First-principles data

Within r²SCAN+rVV10, one CO molecule in OH-containing amorphous SiO2 (OH/Si molar ratio 1/6, cell composition Si36O75H6) (energetically preferred site in one glass model, centered 2.81 Å from the nearest atom of the unperturbed network, closest approach C–H at 2.15 Å, guest at rest) (remark: the glass is a bond-switching model) is found to have a Bader charge of the molecule of 0.01 e, a bond length in the molecule of 1.133 Å, a largest displacement of an atom of the glass of 0.82 Å and a strain energy of the glass of 0.05 eV.
One triplet O2 molecule in a-SiCN:H (21 at.% H, Si46N32C26H28) (TS structure at the bottleneck window of one cell, a ring made up of 11 Si, 7 C and 4 N, centered 1.83 Å from the nearest atom of the guest-free glass, shortest contact r(O···H) = 1.95 Å) was studied in r²SCAN+rVV10 (remark: the glass is a bond-switching model; the search can miss sites where the gas takes an electron or reacts; for the intact gas, which may also react with the glass), where its Bader charge of the molecule equals -0.06 e, its share of the free molecule's spin that stays on it equals 0.97, its bond length in the molecule equals 1.226 Å, its largest displacement of an atom of the glass equals 0.32 Å and its strain energy of the glass equals 0.20 eV.
Within r²SCAN+rVV10, one H2 molecule in Ga2O3 (amorphous) (transition state at a single cell's bottleneck: centre to nearest atom of the empty glass 1.98 Å, ring composition 4 Ga and 4 O, shortest guest–glass separation H···O 1.89 Å) (remark: a learned potential made the glass; for the intact gas, which may also react with the glass) is found to have a Bader charge of the molecule of -0.01 e, a bond length in the molecule of 0.742 Å, a largest displacement of an atom of the glass of 0.24 Å and a strain energy of the glass of 0.29 eV.
One HCl molecule in organosilicate glass (SiCOH) with CH2 as a quarter of its bridges (modelled as Si32C16O48H32) (at one cell's lowest site, centred 2.78 Å from the nearest atom of the undisturbed glass, closest contact H to O 1.92 Å, at rest) was studied in r²SCAN+rVV10 (remark: the glass is a bond-switching model), where its Bader charge of the molecule equals -0.02 e, its bond length in the molecule equals 1.301 Å, its largest displacement of an atom of the glass equals 0.09 Å and its strain energy of the glass equals 0.03 eV.
One H2O molecule in amorphous hydrogenated silicon carbide (a-SiC:H) containing 42 at.% hydrogen (Si40C44H60 model) (at one cell's bottleneck, in a ring of 9 Si and 9 C atoms, centred 1.56 Å from the nearest atom of the undisturbed glass, closest contact H to H 1.46 Å, at the transition state) was studied in r²SCAN+rVV10 (remark: the glass is a bond-switching model; a lower path may be missing), where its Bader charge of the molecule equals -0.03 e, its longest bond length in the molecule equals 0.979 Å, its largest displacement of an atom of the glass equals 0.24 Å and its strain energy of the glass equals 0.40 eV.
One CO2 molecule in hydrogenated silicon nitride glass (SiN:H, H atomic fraction 20%) represented by Si44N62H26 (energetically preferred site in one glass model, centered 2.61 Å from the nearest atom of the unperturbed network, closest approach O–H at 2.14 Å, guest at rest) was studied in r²SCAN+rVV10 (remark: the glass is a bond-switching model; for the intact gas, which may also react with the glass), where its Bader charge of the molecule equals -0.03 e, its longest bond length in the molecule equals 1.169 Å, its largest displacement of an atom of the glass equals 0.12 Å and its strain energy of the glass equals 0.01 eV.
Within r²SCAN+rVV10, one NO molecule in Si4O5N2 (amorphous) (at one cell's bottleneck, in a ring of 7 Si, 4 N and 3 O atoms, centred 1.99 Å from the nearest atom of the undisturbed glass, closest contact N to N 2.38 Å, at the transition state) (remark: a learned potential made the glass; the search can miss sites where the gas takes an electron or reacts) is found to have a Bader charge of the molecule of -0.13 e, a share of the free molecule's spin that stays on it of 0.96, a bond length in the molecule of 1.170 Å, a largest displacement of an atom of the glass of 0.61 Å and a strain energy of the glass of 0.41 eV.
One HCl molecule in porous carbon-doped oxide (SiCOH) with a methyl-to-silicon ratio of 2:3 (Si27C18O45H54 supercell) (energetically preferred site in one glass model, centered 2.91 Å from the nearest atom of the unperturbed network, closest approach H–O at 1.86 Å, guest at rest) was studied in r²SCAN+rVV10 (remark: the glass is a bond-switching model), where its Bader charge of the molecule equals -0.02 e, its bond length in the molecule equals 1.303 Å, its largest displacement of an atom of the glass equals 0.23 Å and its strain energy of the glass equals 0.03 eV.
One CO molecule in regular-density glassy SiO2 (structure created by bond switching) (energetically preferred site in one glass model, centered 2.78 Å from the nearest atom of the unperturbed network, closest approach C–O at 2.89 Å, guest at rest) was studied in r²SCAN+rVV10 (remark: the glass is a bond-switching model), where its Bader charge of the molecule equals -0.01 e, its bond length in the molecule equals 1.136 Å, its largest displacement of an atom of the glass equals 0.10 Å and its strain energy of the glass equals 0.02 eV.
Within r²SCAN+rVV10, one NH3 molecule in a-Si:H (10% H, H12Si108 cell) (most stable site in a single supercell, center 2.73 Å from the nearest unperturbed host atom, shortest guest–host distance d(H–H) = 1.85 Å, static) (remark: a learned potential made the glass; bonds of the glass change) is found to have a Bader charge of the molecule of -0.03 e, a longest bond length in the molecule of 1.031 Å, a largest displacement of an atom of the glass of 0.76 Å and a strain energy of the glass of 0.53 eV.
Within r²SCAN+rVV10, one CH4 molecule in a-SiCN:H (39 at.% H, Si36N22C28H54) (most stable site in a single supercell, center 2.66 Å from the nearest unperturbed host atom, shortest guest–host distance d(H–H) = 2.36 Å, static) (remark: the glass is a bond-switching model) is found to have a Bader charge of the molecule of 0.01 e, a longest bond length in the molecule of 1.092 Å, a largest displacement of an atom of the glass of 0.07 Å and a strain energy of the glass of 0.01 eV.
Within r²SCAN+rVV10, one CO2 molecule in BPSG dielectric containing three boron and two phosphorus atoms per 14 silicon atoms (represented by Si28B6P4O75) (at one cell's bottleneck, in a ring of 6 Si, 2 B and 8 O atoms, centred 2.46 Å from the nearest atom of the undisturbed glass, closest contact O to O 2.51 Å, at the transition state) (remark: the glass is a bond-switching model) is found to have a Bader charge of the molecule of -0.05 e, a longest bond length in the molecule of 1.162 Å, a largest displacement of an atom of the glass of 0.75 Å and a strain energy of the glass of 0.44 eV.
Within r²SCAN+rVV10, one N2 molecule in amorphous Al2SiO5 (at one cell's bottleneck, in a ring of 3 Al, 3 Si and 6 O atoms, centred 1.95 Å from the nearest atom of the undisturbed glass, closest contact N to O 2.25 Å, at the transition state) (remark: a learned potential made the glass; bonds of the glass change; the top is approximate, as no saddle converged) is found to have a Bader charge of the molecule of -0.15 e, a bond length in the molecule of 1.116 Å, a largest displacement of an atom of the glass of 0.64 Å and a strain energy of the glass of 1.33 eV.
One H2O molecule in Si32P4O74 supercell representing PSG with Si/P = 8 (diffusion-path bottleneck for a single cell, surrounding ring of 7 Si, 2 P and 9 O, nearest atom of the undisturbed glass 2.13 Å from the centre, closest gas–glass pair H–O at 1.72 Å, evaluated at the transition state) was studied in r²SCAN+rVV10 (remark: the glass is a bond-switching model), where its Bader charge of the molecule equals -0.01 e, its longest bond length in the molecule equals 0.982 Å, its largest displacement of an atom of the glass equals 0.91 Å and its strain energy of the glass equals 0.45 eV.
Within r²SCAN+rVV10, one N2 molecule in Si2N2O (amorphous) (at one cell's bottleneck, in a ring of 6 Si, 5 N and 1 O atoms, centred 1.83 Å from the nearest atom of the undisturbed glass, closest contact N to N 2.33 Å, at the transition state) (remark: a learned potential made the glass; for the intact gas, which may also react with the glass) is found to have a Bader charge of the molecule of -0.14 e, a bond length in the molecule of 1.116 Å, a largest displacement of an atom of the glass of 0.51 Å and a strain energy of the glass of 1.42 eV.
One H2 molecule in amorphous SiOC (9 at.% C, no H, modeled as Si42C10O64) (transition state at a single cell's bottleneck: centre to nearest atom of the empty glass 2.41 Å, ring composition 9 Si and 9 O, shortest guest–glass separation H···O 2.11 Å) was studied in r²SCAN+rVV10 (remark: the glass is a bond-switching model), where its Bader charge of the molecule equals 0.00 e, its bond length in the molecule equals 0.741 Å, its largest displacement of an atom of the glass equals 0.08 Å and its strain energy of the glass equals 0.03 eV.